{"formula": "tetragonal InAu₂Pd", "sg": "P4/mmm", "xc": "SCAN", "DOS near EF (about ±0.2 eV) [states/eV per atom]": 0.410, "mean Fermi velocity ⟨vF⟩ [10⁵ m/s]": 7.316}
{"formula": "rhombohedral FeV₃Nb₂", "sg": "R-3m", "case": "-1.5% (0001) biaxial strain", "xc": "MS1", "DOS near EF (about ±0.2 eV) [states/eV per atom]": 0.852, "E(ε) − E(0) [meV per atom]": 5.055, "half-trace of the in-plane stress tensor (compression negative) [GPa]": -3.799}
{"formula": "hexagonal Al₃Nb₄", "sg": "P6/mmm", "xc": "DFT (PBEsol)", "DOS near EF (about ±0.2 eV) [states/eV per atom]": 0.948}
{"formula": "trigonal Ga₂Zn₂AlBa", "sg": "P-3m1", "case": "in the unit cell of BaMgZn₂Ga₂", "xc": "r2SCAN+SOC", "DOS near EF (about ±0.2 eV) [states/eV per atom]": 0.453}
{"formula": "tetragonal PtAl", "sg": "P4/mmm", "xc": "r2SCAN+SOC", "DOS near EF (about ±0.2 eV) [states/eV per atom]": 0.324}
{"formula": "orthorhombic Mo₃Nb₂Ti", "sg": "Amm2", "xc": "HSE06 hybrid DFT", "DOS near EF (about ±0.2 eV) [states/eV per atom]": 0.801}
{"formula": "tetragonal IrBa₂O₄", "sg": "I4/mmm", "case": "-0.5% [110] uniaxial strain", "xc": "DFT (PBEsol)", "DOS near EF (about ±0.2 eV) [states/eV per atom]": 0.509, "E(ε) − E(0) [meV per atom]": 0.187, "uniaxial tensile stress (negative in compression) [GPa]": -0.828}
{"formula": "cubic Rh₇Ti", "sg": "Fm-3m", "case": "under biaxial strain of +3% in the (001) plane, other dimensions fixed", "xc": "HSEsol", "DOS near EF (about ±0.2 eV) [states/eV per atom]": 0.851, "E(ε) − E(0) [meV per atom]": 46.60, "half-trace of the in-plane stress tensor (compression negative) [GPa]": 17.25}
{"formula": "rhombohedral VZr₃C₂N₂", "sg": "R-3m", "xc": "r2SCAN meta-GGA", "remark": "not the ground state; doubtful", "DOS near EF (about ±0.2 eV) [states/eV per atom]": 0.358}
{"formula": "tetragonal AgZrMg₄", "sg": "P4/mmm", "xc": "r2SCAN+rVV10", "DOS near EF (about ±0.2 eV) [states/eV per atom]": 0.497}
{"formula": "tetragonal WTi₂Si₂", "sg": "P4/mbm", "xc": "DFT-LDA", "DOS near EF (about ±0.2 eV) [states/eV per atom]": 0.402}
{"formula": "trigonal Nb₂TaMoC₂", "sg": "P3m1", "xc": "DFT (PBEsol)", "DOS near EF (about ±0.2 eV) [states/eV per atom]": 0.367, "VRH shear modulus G [GPa]": 126.4, "aggregate Young's modulus Y (VRH) [GPa]": 325.5, "c11 [GPa]": 464.7, "c12 [GPa]": 152.2, "c13 [GPa]": 147.2}